Calculated properties

hexagonal Ti2AlC [P63/mmc], cleavage along the (10-10) plane, MAX-phase structure, a corrugated cut whose sides interlock by 0.88 Å, with Al outermost on both sides; PBEsol on rescaled r²SCAN geometries (remark: not checked against measurements; may be of another magnetic state; this cut was chosen for its relaxed work, and a flat one may break fewer bonds); sum of the unrelaxed surface energies of the two cleavage faces (γ1 + γ2) 4.66 J m-2; peak cohesive stress in unrelaxed cleavage, approximated by the stress at r2SCAN's peak-stress opening 32.1 GPa
tetragonal RuO2 [P42/mnm], cleavage along the (101) plane, rutile phase, oxygen termination on both faces, cut through a 0.99 Å interlayer gap; r²SCAN+rVV10 on r²SCAN geometries (remark: not checked against measurements; alternating moments, which are left out, would lower it); sum of the unrelaxed surface energies of the two cleavage faces (γ1 + γ2) 4.40 J m-2; peak cohesive stress in unrelaxed cleavage, approximated by the stress at r2SCAN's peak-stress opening 40.2 GPa
hexagonal AlN [P63mc], cleavage along the (10-14) plane, wurtzite, cleaved between planes 0.38 Å apart, Al-terminated on both faces; PBEsol on rescaled r²SCAN geometries (remark: not checked against measurements; may be of another magnetic state; may depend on the slab's thickness); sum of the unrelaxed surface energies of the two cleavage faces (γ1 + γ2) 7.68 J m-2